Calculated properties

According to RPBE//rev-vdW-DF2, the reaction Mo(PhEt)2* → Mo(cyclo[C(CHCH3)CHCHCHCHCH])(PhEt)* + H* on Mo(110) precovered with 4.6 NH per nm² (1.75 nm² cell, PhEt: ethylbenzene) (remark: any barrier to entering the layer is left out) has a saddle-point energy with respect to the gaseous reactant of 1.63 eV.
According to r²SCAN+rVV10//rev-vdW-DF2, the reaction N2H4* → 2 NH2* on Rh(111) precovered with 2.0 CH2CHCH2 per nm² (1.01 nm² cell) (remark: the same calculation in rev-vdW-DF2 missed its lab check on clean surfaces' barriers; any barrier to entering the layer is left out; the slab's lower magnetic state isn't used) has a saddle-point energy with respect to the gaseous reactant of -0.97 eV.